formula & case & theory & work function φ [eV] \\
\hline
Ta2TiGe6 & (001) surface slab, about 14 Å thick ({0001} on the underlying hexagonal axes), with Mo for the outermost Ta & HSE06 & 4.5 \\